α-cristobalite SiO2(101) with 4.9 single silanols per nm², band of the antisymmetric deformation of CH3 bonded to O (6 modes per cell) at the reacting site before the step O-Hf(OMe)3* + H2O → O-Hf(OH)(OMe)2* + MeOH (earlier: Hf(OMe)4 monomer binds at O-H and loses OMe as MeOH), 1.6 nm² cell by r2SCAN+rVV10 (remark: not checked against measurements) => infrared intensity (per cell, field normal to the surface) 9.9 km/mol